Formula; Method; Remark; Segregation energy from the Ru lattice interior, most stable bulk site as reference (negative = stable segregation) [eV]
O diffusion along the Σ7 (0001) twist grain boundary in hcp Ru; RPBE; the same calculation in r2SCAN missed its lab check; -1.14